NO_ads → N_ads + O_ads on tetragonal-phase MoSi₂(112), Si-terminated by rev-vdW-DF2 (remark: the surface itself rearranges) => length of the breaking N-O bond in the transition state 1.78 Å, ν‡ (magnitude of the imaginary frequency, fixed slab) 394 cm^-1, q_ads(TS), net Bader charge -2.56 e, ZPE(TS) − ZPE(reactant state) -0.04 eV
the reaction NO* → N* + O* on Si-terminated IrSi(011) (axes b < a < c) by rev-vdW-DF2 => length of the breaking N-O bond in the transition state 2.02 Å, ν‡ (magnitude of the imaginary frequency, fixed slab) 301 cm^-1, q_ads(TS), net Bader charge -2.03 e, ZPE(TS) − ZPE(reactant state) -0.04 eV